Calculated properties

Task: estimate the DFT-r2SCAN result for NaCuZrSeS2 (Cmcm).
Answer: effective mass of electrons 0.84 m_e

Q: What does r2SCAN+rVV10 give for C11H7ClFN3O (Cc)?
A: The effective mass of electrons is 8.50 m_e.

Q: What does r2SCAN+U give for the lithium bismuth manganese fluoride LiBiMnF6 (P-31c)?
A: The effective mass of electrons is 0.95 m_e.

Q: What does DFT-r2SCAN give for the sodium lithium lanthanum arsenide NaLi2LaAs2 (P-3m1)?
A: The effective mass of electrons is 0.54 m_e.

Q: What does DFT-r2SCAN give for orthorhombic Ag8GeS6?
A: The effective mass of electrons is 0.22 m_e.

Task: estimate the r2SCAN+rVV10 result for the cesium potassium thallium bromide Cs2KTl3Br6 (C2/m).
Answer: effective mass of electrons 0.85 m_e

Task: estimate the r2SCAN+rVV10 result for the lead indium chloride PbIn2Cl4 (Pbam).
Answer: effective mass of electrons 0.67 m_e

Q: What does r2SCAN+U give for RaLaCrTiO6 (F-43m)?
A: The effective mass of electrons is 1.00 m_e.